Simulation summary

compound & space group & case & functional & result \\
\hline
Ba1 Ca1 O2 & P4/mmm & - & HSE06 & incompressibility 88 GPa \\
Pd4Au & Immm & neutral Pd-on-Au antisite, 35-atom cell, Pd-rich & PBEsol & formation enthalpy 0.04 eV \\